Computed values

[PBEsol on HSE06 geometries] rutile GeO2 (P42/mnm), Tc on Ge's site, charge 0, spin 3/2, about D2h symmetry, nucleus: Ge with 6 O at 1.86 to 1.91 Å, 3.46 Å from the atom with the most spin, mean of 4 alike: e²qQ/h of ⁷³Ge = 18.6 MHz, Voronoi spin population of the atom = 0.004 electrons
[PBEsol on HSE06 geometries] corundum (Al2O3), Y-Ge pair (Y_{Al}–Ge_{Al}), charge 0, spin 1/2, about C3 symmetry, nucleus: Ge with 6 O at 1.98 to 2.12 Å, part of the defect and with the most spin (remark: this charge is never the stable one): e²qQ/h of ⁷³Ge = -8.63 MHz, Voronoi spin population of the atom = 0.362 electrons